DFT results

r2SCAN+D3(BJ)-ATM gives a Cu substitutional on Ag in Ga2AgAu5 [I4/mcm] (1 in 4) a density of electronic states g(E) within roughly 0.4 eV on either side of the Fermi level of 0.236 states/eV per atom. r2SCAN gives a vanadium substitutional on Y in tetragonal YSi2 (1 in 10) a density of electronic states g(E) within roughly 0.4 eV on either side of the Fermi level of 0.441 states/eV per atom, a total spin magnetic moment of the cell of 0.044 μB and a highest spin magnetic moment among all atomic sites of 0.027 μB. PBEsol predicts that Ag substituting for Na in Na2LiAu3 [P63/mmc] (1 in 12) has a density of electronic states g(E) within roughly 0.4 eV on either side of the Fermi level of 0.251 states/eV per atom. r2SCAN gives a Fe substitutional on Mg in Ti2MgO4 [I41/amd] (1 in 4) a density of electronic states g(E) within roughly 0.4 eV on either side of the Fermi level of 0.474 states/eV per atom, a spin polarization near the Fermi level of -4.00 %, a total spin magnetic moment of the cell of 2.904 μB and a highest spin magnetic moment among all atomic sites of 3.253 μB. PBEsol predicts that AgV4Te8 [F-43m] has a density of electronic states g(E) within roughly 0.4 eV on either side of the Fermi level of 0.571 states/eV per atom, a spin polarization near the Fermi level of 19.42 %, a G_VRH of 17.54 GPa, a Young's modulus E in the Hill approximation of 47.52 GPa, an elastic constant C11 of 78.28 GPa and an elastic constant C12 of 42.66 GPa. MGGAC predicts that NbW3S6Se2 [P3m1] has a density of electronic states g(E) within roughly 0.4 eV on either side of the Fermi level of 0.201 states/eV per atom. PBEsol gives a S substitutional on Se (site 5 of 7) in ScY4Se7 [Cm] (1 in 21) a density of electronic states g(E) within roughly 0.4 eV on either side of the Fermi level of 0.232 states/eV per atom. PBEsol predicts that V4Ru4Ir5 [I4/m] has a density of electronic states g(E) within roughly 0.4 eV on either side of the Fermi level of 0.919 states/eV per atom.